Computed values

crystal, symmetry, case, theory, relative volume variation [%]
LaFeCN, P4/nmm, at 5 GPa, r²SCAN, -2.443